Calculated properties

r2SCAN-L run on SrMgIrGa in R3m, #160 finished: formation energy = -0.44 eV per atom
DFT-PBEsol run on Sn2Ge7Si in Imm2 finished: formation energy = 0.04 eV per atom
TM run on CaAgSCl in R-3m (remark: doubtful: it includes the strain energy of another functional's geometry) finished: formation energy = -1.51 eV per atom
DFT-r2SCAN run on PbCd₂S₃ in Imm2, #44 finished: formation energy = -0.68 eV per atom
DFT-r2SCAN run on Li₃InAl₂Se₆ in I4̄, #82 finished: formation energy = -1.19 eV per atom
PBEsol+SOC run on AlRhH₆ in R3̄m, #166 (remark: doubtful: it includes the strain energy of another functional's geometry) finished: formation energy = 0.17 eV per atom
DFT-PBEsol run on Sc₂S in P4/nmm, #129 finished: formation energy = -1.33 eV per atom
DFT-r2SCAN run on Hg2ZnSeTe2 in I-4m2 finished: formation energy = -0.32 eV per atom
DFT-PBEsol run on Mg₂Cd₃SeS₄ in Cm, #8 finished: formation energy = -0.92 eV per atom
DFT-HSE06 run on Ag₄Sn₂S₂Te₃Se in P1, #1 finished: formation energy = -0.25 eV per atom
DFT-PBEsol run on Sr₃Ga₃Ge₂SbO₁₄ in P321, #150 finished: formation energy = -2.23 eV per atom
SevenNet-0 (machine-learned potential) run on Pt₂RhZn in Pmm2, #25 finished: formation energy = -0.23 eV per atom
DFT-r2SCAN run on CaLaRu₂Sn₂ in P4mm, #99 finished: formation energy = -0.53 eV per atom
DFT-r2SCAN run on TiWCu₂Ge₄ in P4mm, #99 finished: formation energy = -0.08 eV per atom
DFT-r2SCAN run on Ti₃Nb₃C₄N₂ in P4mm, #99 finished: formation energy = -1.12 eV per atom
r2SCAN+SOC run on CaZn2Al2 in P4/nmm finished: formation energy = -0.30 eV per atom
SOGGA run on BaMgSe₂ in Cmcm, #63 finished: formation energy = -1.57 eV per atom
rSCAN run on TaNb₂B₆ in R3̄m, #166 finished: formation energy = -0.75 eV per atom
DFT-PBEsol run on LiSr2BiO in P4/mmm finished: formation energy = -1.60 eV per atom
r2SCAN+rVV10 run on Sc2NiZnSi2 in Pmm2 finished: formation energy = -0.72 eV per atom
DFT-PBEsol run on InSb₃SeTe₅ in R3m, #160 (remark: doubtful: it includes the strain energy of another functional's geometry) finished: formation energy = -0.19 eV per atom
PET-OMat-S+D3(BJ) (machine-learned potential) run on ordered InAs₀.₈₇₅Sb₀.₁₂₅ in P4̄m2, #115 finished: formation energy = -0.14 eV per atom
MACE-MPA-0 (machine-learned potential) run on Ni₆Ga₄AlSi in I4/mmm, #139 finished: formation energy = -0.42 eV per atom
DFT-PBEsol run on ZnCd₃Te₃S in Cm, #8 finished: formation energy = -0.44 eV per atom
vdW-DF2 run on Y2Si3 in Fdd2 (remark: doubtful: it includes the strain energy of another functional's geometry) finished: formation energy = -0.35 eV per atom
DFT-PBEsol run on Ga₂AlSb₃ in Pmm2, #25 finished: formation energy = -0.12 eV per atom
OFR2 run on InGaAl₂N₃As in Pm, #6 finished: formation energy = -0.47 eV per atom
DFT-HSE06 run on ZnWO₄ in I4₁/a, #88 finished: formation energy = -1.83 eV per atom [experiment: ZnWO4 (P2/c): formation enthalpy -293 kcal/mol (298 K)]
DFT-PBEsol run on RbYSeTe in R3m, #160 finished: formation energy = -1.56 eV per atom
DFT-r2SCAN run on Ag₂CdSiTe₄ in I4̄2m, #121 finished: formation energy = -0.22 eV per atom
r2SCAN+rVV10 run on Zr2Pt2GaP in I-42d finished: formation energy = -1.11 eV per atom
OFR2 run on Ti₂CN in Cmc2₁, #36 finished: formation energy = -0.98 eV per atom